Simulation summary

Hf3AlB4 (#187) | r2SCAN | magnetic moment 0.00 μB/atom
SrCu2Si2P2 (#71) | r2SCAN | theoretical band gap 0.00 eV
ScTiO3 (#62) | r²SCAN+U | formation energy -3.50 eV/atom
Li8HfO6 (R-3) | HSE06 | theoretical band gap 7.16 eV
NaLi2Ir (#225) | LDA | formation energy 0.26 eV/atom
MoNiB2 (#38) | r2SCAN | resistivity at 300 K of a square wire 8 nm wide in r2SCAN 33.3 μΩ cm
Li2ZnB2 (#166) | linear response in PBEsol | electron-phonon coupling λ 1.25
barium hafnium sulfide (#140) | HSE06 | theoretical band gap 2.08 eV